{"compound": "monoclinic ZrO₂", "system": "H–Ca defect pair (Hᵢ–Ca_Zr), charge 0, spin 1/2, about C1 symmetry, nucleus: Zr with 7 O at 2.05 to 2.32 Å, 2.14 Å from the atom with the most spin", "method": "DD-PBE0 on HSE06 geometries", "remark": "this charge is never the stable one; the isotropic part is numerically unsure by about 3 MHz; the isotropic part lacks core polarization", "isotropic ⁹¹Zr hyperfine coupling a [MHz]": 9.14}